optB86b-vdW run on sidorenkite (Na3MnCPO7) finished: magnetic moment = 0.38 μB/atom
DFT (r2SCAN) run on ordered Sn0.5Ge0.5O2 (No. 47) finished: volume = 10.8 Å³/atom